Computed values

bare AlN(10-10), Cl atom (bonded to Al of the surface) of reacted SiHCl3 (split into Cl2HSi (on Al and N) and Cl (on Al)), coverage 1.08 per nm²; r2SCAN+rVV10 (remark: other products may be lower); chlorine–aluminum bond distance to the surface 2.16 Å; height along the surface normal, measured from the adsorbate-free slab's topmost heavy atom 2.1 Å
NH₂/NH-terminated β-Si₃N₄(101̄0) with 4.5 NH₂ nm⁻² and 4.5 NH nm⁻², Cl atom (bonded to Al; accepting 2 H bonds from N) of intact adsorbed AlMe2Cl, surface coverage 0.76 nm⁻²; r2SCAN+rVV10; Cl–Al bond length 2.22 Å; shortest H-bond length H···A (accepted from N) 2.36 Å; height along the surface normal, measured from the adsorbate-free slab's topmost heavy atom 1.0 Å